First-principles data

Calculations on BaCeAg2Cl8 (space group P-1) with HSE06 yield a calculated bandgap of 1.30 eV.

With HSE06, we obtain for MgSbO2Cl (space group P21/m) a calculated bandgap of 4.30 eV.

Calculations on Na2UNpN4 (space group P2/m) with HSE06 yield a calculated bandgap of 1.30 eV.

With HSE06, we obtain for AgPt2F11 (space group I4/mcm) a calculated bandgap of 0.75 eV.

With HSE06, we obtain for C4H12CoO9 (space group Cc) a calculated bandgap of 4.06 eV.

With r2SCAN+rVV10, we obtain for PbSb4S7 (space group P21/m) a calculated bandgap of 1.15 eV.

With HSE06, we obtain for EuBi3O4Cl4 (space group Pmm2) a calculated bandgap of 2.03 eV.

Calculations on Zr2N2Te (space group Immm) with HSE06 yield a calculated bandgap of 1.08 eV.

With HSE06, we obtain for Sr2YVO6 (space group C2/m) a calculated bandgap of 3.00 eV.

Calculations on FeSn2F6 (space group P-1) with HSE06 yield a calculated bandgap of 3.84 eV.

Calculations on C8H14AgNO5S (space group P-1) with r2SCAN+rVV10 yield a calculated bandgap of 3.38 eV.

Calculations on CoPdAu (space group P4/nmm) with HSE06 yield a calculated bandgap of 0.00 eV.

With r2SCAN, we obtain for Li4BiSc3S8 (space group R-3m) a calculated bandgap of 1.78 eV.

Calculations on SrMg3(P2O7)2 (space group P21/c) with HSE06 yield a calculated bandgap of 7.31 eV.

With r2SCAN, we obtain for K2SrPuO4 (space group P2/m) a calculated bandgap of 1.39 eV.

With HSE06, we obtain for C4H4BrCsN2O3 (space group P21/c) a calculated bandgap of 4.41 eV.